Calculated properties

InGaSb2, film, in (11-20) orientation,, about 9 Å thick by HSE06@PBE → ionization energy 5.00 eV